Compound & System & Method & Remark & NQCC C_Q for Ga-71 [MHz] \\
\hline
low-density a-InGaZnO$_4$ (ρ = 5.53 g/cm³) & Ga atom (bonded to 4 O at 1.84 to 1.92 Å), defect-free, quenched sample 4 & LAK on r²SCAN geometries & such values missed their lab check; a learned potential made the glass & 13.4 \\